DFT results

| crystal | symmetry | case | theory | remark | result |
|---|---|---|---|---|---|
| a-SiO2 with 4.1 surface OH sites per nm² | - | band of the O-H stretch of weakly hydrogen-bonded OH bonded to Si (one mode per cell) at the reacting site before the step O-H* + O-MoCl4* → (O)2MoCl3* + HCl (earlier: MoCl5 binds at O-H and loses Cl as HCl), 1.5 nm² cell | DFT-PBEsol | such values missed their lab check in r2SCAN+rVV10; one small patch, and a learned potential made the glass | harm. freq. 3568 1/cm |
| Mo(110) with no preadsorbed species | - | band of the antisymmetric deformation of CH3 bonded to Al and Mo (the higher in wavenumber of 2 such; one mode per cell) at the reacting site after the step AlHMe2 → AlMe2* + H*, 1.1 nm² cell | r2SCAN+rVV10 | such values missed their lab check in r2SCAN+rVV10; the product may have lower forms | harm. freq. 1417 1/cm; harmonic wavenumber after deuteration (H → D) 1028 1/cm |
| cubic O3Sc2 | Ia-3 | N substituting for O paired with the Sc vacancy, charge +4, C1 symmetry, local vibrational mode: the 4th highest of 5 found about its light atoms | DFT (r2SCAN) | its lab check passed, but had no case like this | harm. freq. 776 1/cm; ν̃_harm (¹⁴N → ¹⁵N at the defect's N) 762 1/cm |
| Si(100)-(2×1), with one OH and one H on each dimer, and every OH on the same side of the row | - | band of the C-C stretch of CH3 bonded to C (mixed with the N-C stretch of CH2 bonded to C and N; the lower in wavenumber of 2 such; one mode per cell) at the reacting site after the step O-H* + Hf(NEtMe)4 → O-Hf(NEtMe)3* + HNEtMe, 1.2 nm² cell | DFT-PBEsol | the product may have lower forms | harm. freq. 875 1/cm |
| orthorhombic HfO2 | Pca2_1 | Ta substituting for Hf paired with a H interstitial defect, charge -2, C1 symmetry, local vibrational mode: the highest of 3 | DFT (r2SCAN) | - | harm. freq. 1901 1/cm; wavenumber ν̃ in the harmonic approximation for ²H on the defect's H site 1352 1/cm |
| wurtzite ZnO | P63mc | In on Zn's site next to Na on Zn's site, charge 0, Cs symmetry, local vibrational mode: the only one, in a phonon gap | PBEsol at r2SCAN's lattice | its lab check passed, but had no case like this | harm. freq. 273 1/cm |
| bare Ru(0001) | - | band of the C-O stretch of CO bonded to W (the lower in wavenumber of 2 such; 2 modes per cell) at the reacting site before the step W(CO)5* → W(CO)4* + CO* (earlier: W(CO)6 dissociates at its bond to CO), 1.0 nm² cell | DFT-PBEsol | such values missed their lab check in r2SCAN+rVV10 | intensity-weighted average harmonic wavenumber 2019 1/cm |
| GaN(10-10), with one NH2 on each top Ga and one H on each top N | - | band of the antisymmetric N-H stretch of weakly hydrogen-bonded NH2 bonded to Ga (2 modes per cell) at the reacting site before the step N-H* + SiMe3(NMe2) → N-SiMe3* + HNMe2, 1.0 nm² cell | rev-vdW-DF2 | - | intensity-weighted average harmonic wavenumber 3406 1/cm |